First-principles data

- V_Si near the SiO$_2$/4H-SiC(11-20) interface, site coordinated to 4 C in the 4H-SiC layer, at a distance of 2.3 Å from interface 1: HSE06 (remark: one site in one model; this method missed its lab check) transition level above valence band of 4H-SiC (-2/-3) 3.10 eV, transition level below conduction band of 4H-SiC (-2/-3) 0.04 eV, transition level above valence band of amorphous SiO2 (-2/-3) 5.49 eV, transition level below conduction band of amorphous SiO2 (-2/-3) 1.98 eV